H$_{8}$TiP$_{2}$F$_{6}$ [P$\bar{3}$m1] by r2SCAN meta-GGA (remark: doubtful) → hole mass (harmonic mean over directions) 8.291 m_e
Ga$_{2}$B$_{2}$N$_{3}$As [R3m] by PET-OMAD-S (machine-learned potential) → volume 11 Å³ per atom
CoNi5Si6 [Pmm2] by HSE06 hybrid DFT → density of states within about 0.4 eV of the Fermi level 0.154 states/eV per atom
intermetallic BaIr$_{2}$Tl$_{5}$ [Immm] by MACE-MPA-0 (machine-learned potential) → lowest optical phonon at the zone centre (negative if imaginary) -28.98 cm⁻¹
LaFCl2 [R3m], +1.5% uniaxial strain along [1-100], other dimensions held by HSE06+D3 → mean distance to the nearest neighbour 2.696 Å, shortest distance from Cl to its first shell of neighbours 2.978 Å, longest distance from Cl to its first shell of neighbours 3.017 Å
MoCo3 [I4/mmm], on the lattice of MoPt3 by r2SCAN meta-GGA (remark: doubtful) → density of states within about 0.2 eV of the Fermi level 0.955 states/eV per atom, mean Fermi velocity 2.497 10⁵ m/s, spin polarisation near the Fermi level -24.83 %, largest spin moment on one atom 1.852 μB
tungsten molybdenum oxide WMo$_{2}$O$_{8}$ [P$\bar{3}$m1] by N12-SX → theoretical band gap 0.0 eV
intermetallic NiGa$_{2}$ [P4/mmm] by HSE06 hybrid DFT → density of states within about 0.2 eV of the Fermi level 0.337 states/eV per atom, mean Fermi velocity 9.736 10⁵ m/s